Simulation summary

DFT (r2SCAN) predicts that a $\mathrm{Y_{Si}}$ center in α-quartz SiO$_2$ in P3$_2$21 (q = -1) (remark: such values missed their lab check) has an initial-state shift in O 1s core-electron binding energy (ΔCEBE) from its perfect-crystal value, for a single atom 3.9 Å from the defect center of -0.71 eV.
hybrid DFT (HSE06) gives N replacing O in amorphous HfO$_2$ between ruthenium (0001) electrodes (1.4 Å from the outermost electrode layer at interface 1, site with 3 Hf + 1 Ru nearest neighbours, areal density 10.5×10¹³ cm⁻²) (remark: one site in one model; the defect moves or rebonds away from this site; run without spin) a defect-to-electrode electron transfer (Bader charge analysis) of -0.14 and a Bader charge on N of -1.34 e.
r²SCAN+rVV10//rev-vdW-DF2 predicts that the reaction AlH3(N(CH3)3)* → AlH3* + N(CH3)3* on Ir(111) precovered with 11.6 Al per nm² (A = 1.03 nm²) (remark: the same calculation in rev-vdW-DF2 missed its lab check on clean surfaces' barriers; the barrier may be too high, as the path starts above the reactants' lowest state; the saddle has no imaginary mode on a rigid slab; the search may have missed a lower arrangement of the layer) has an E$_{TS}$ relative to the gas-phase reactant of -1.39 eV.
DD-PBE0 on HSE06 geometries gives interstitial H next to interstitial O in HfO2 in Pca21 (charge 0, spin 1/2, about C1 symmetry, nucleus: Hf with 8 O at 2.07 to 2.25 Å, 2.22 Å from the atom with the most spin) (remark: this charge is never the stable one; the electron may be partly the host's own) a N↑ − N↓ in the atom's Voronoi cell of -0.009 electrons.
RPBE gives the Nb adatom on Al-terminated D022 Al3Nb(001) (ideal cut, lowest-energy termination) (remark: not checked against measurements; its lowest form is Nb on Al's site plus Al adatom; uses lower magnetic states in which it wasn't relaxed; this ideal face wouldn't be stable in equilibrium) an effective formation energy with chemical potentials set by the stoichiometric bulk crystal at 300 °C of 0.97 eV.
r²SCAN+rVV10 predicts that the reaction O-[C3H9Si]* + MoCl5 → O-MoCl4* + [C3H9Si]Cl at a full inhibitor layer of (dimethylamino)trimethylsilane (bound by SiMe3(NMe2) + H* → SiC3H9* + C2H7N; 2.5 per nm²), less one molecule per cell, on amorphous Si2N2O with 1.7 NH2, 3.4 OH and 3.4 NH per nm² (1.18 nm² cell) (remark: one patch of a glass that a learned potential made; the slab has a lower form) has a Bader charge on the reacting O atom in the transition state of -1.51 e, a Bader charge on the reacting Si atom in the transition state of 2.89 e, a Bader charge on the reacting Mo atom in the transition state of 2.17 e and a Bader charge on the reacting Cl atom in the transition state of -0.48 e.
PBEsol on r²SCAN geometries gives an extra In atom in amorphous SiO2 of ordinary density, built by bond switching (charge +1, Fermi level at mid-gap, mean over cells' lowest sites) (remark: not checked against measurements; the glass is a bond-switching model) a solution energy with respect to elemental bulk In of 0.57 eV and a solution energy relative to a free In atom of -2.15 eV.
DFT (LDA) gives Sr-substituted Pbca ZrO$_2$ (antipolar orthorhombic), Sr/(all cations) = 3.12%, compensating O vacancy site fraction = 1.56% (ε$_{xx}$ = ε$_{yy}$ = -2% referred to the polar phase's (001) plane, this phase's own lowest-energy orientation, one SQS realization, Zr$_{31}$SrO$_{63}$) (remark: not checked against measurements) an energy difference from the polar Pca2_1 film, E − E$_{film}$(Pca2_1) of -42.5 meV per formula unit.
DFT (r2SCAN) predicts that interstitial Na at the coherent twin boundary on (111) in ZnTe in F-43m (a rotation twin, charge +1) has a Bader charge of Na at the lowest-energy site in the fault of 0.83 e, a d$_{min}$(Na–X) at the minimum-energy site in the fault, X = any neighbouring atom of 2.902 Å, a Bader charge of Na far from the fault of 0.82 e and a nearest-neighbor distance of Na far from the fault of 2.831 Å.
r²SCAN+rVV10 predicts that an S atom (in C4H9S; bonded to C, and to 3 Mo of the surface) of reacted BuSH (split into C4H9S (on Mo) and H (on Mo)) on p(2×1)-O/Mo(110) (0.5 ML, threefold hollow) (coverage 0.89 × 10¹⁴ cm⁻²) (remark: other products may be lower) has a sulfur–carbon bond length of 1.85 Å, a shortest S–Mo_surf bond distance of 2.37 Å, a length of the longest bond from sulfur to surface molybdenum of 2.47 Å and a height relative to the topmost heavy atom of the surface before adsorption of 0.7 Å.
DFT (r2SCAN) gives near-interface N vacancy in Si$_3$N$_4$/Si(001) (z = 0.1 Å into Si, with z = 0 at interface 1) (remark: one site in one model; the same calculation in HSE06 missed its lab check) a thermodynamic charge-state transition energy (+1/0) from the top of the silicon valence band of 0.10 eV and a thermodynamic charge-state transition energy (0/-1) from the top of the silicon valence band of 0.55 eV.
HSE06 + transition-state theory with r²SCAN prefactors gives a substitutional H on an O site in amorphous indium gallium oxide (In/Ga = 1/1) (mean across sites) (remark: a learned potential made the glass; not checked against measurements; in r2SCAN it would probably ionise first at some sites) a log10 of the hop rate (s⁻¹) for the lowest-barrier jump of metal-bound H to form a hydroxyl, charge state +1, 100 °C of -1.5, a log10 of the hop rate (s⁻¹) for the lowest-barrier jump of metal-bound H to form a hydroxyl, charge state +1, 250 °C of 2.6 and a log10 of the hop rate (s⁻¹) for the lowest-barrier jump of metal-bound H to form a hydroxyl, charge state +1, 400 °C of 5.0.
DFT (PBEsol) gives Zr$_2$CuGe$_4$ in Cmcm (at the r2SCAN equilibrium geometry, lattice constants ordered c < a < b) a v$_F$ (Fermi-surface average) of 5.55 ×10⁵ m/s.
DFT (r2SCAN) predicts that H_O in low-density a-InGaZnO$_4$ (5.24 g/cm³) (one H–Ga bond (1.62 Å) and one H–In bond (2.31 Å), first O neighbour of H at 2.78 Å, defect in the -1 charge state) (remark: a learned potential made the glass; this method's wavenumbers just missed their lab check) has a maximum harmonic vibrational wavenumber of H of 1646 cm^-1 and a Q$_B$(H) of -0.48 e.
ωB97X-D3(BJ) predicts that the product complex of the gas-phase reaction Si(CH3)3(NHSi(CH3)3) + Si(OH)3(Si(OH)3) → Si(CH3)3(Si(OH)3) + Si(CH3)3(NHSi(OH)3) (singlet; second reactant: a molecular model of an oxygen vacancy, which is an Si-Si bond; surface modeled: silica) has an entropy relative to the separated reactants at 298 K and 1 bar of -192.7 J/(mol K) and a sum of Hirshfeld atomic charges Σq over the fragment from reactant 1 of -0.05 e.
r²SCAN-D4//ωB97X-D3(BJ) gives the gas-phase dissociative electron attachment e⁻ + GeMe3F → GeMe3⁻ + F (remark: not checked against measurements) a thermodynamic threshold energy at 0 K of 4.56 eV.